First-principles data

Within r2SCAN, the recoil ejection of SiCl from the surface of (111) face of silicon with one chlorine atom bonded to each outermost atom (kick along the outward normal to the group SiCl as a whole, which has 3 Si-Si bonds to the surface and whose Si lies 2.06 Å below the highest atom, 1.15 nm² cell at 0 K) is found to have a mean length of its Si-Si bonds to the surface (before the kick) of 2.35 Å, a Si-Cl bond length within the group (before the kick) of 2.06 Å and a pre-recoil total Bader charge of the fragment of 0.04 e.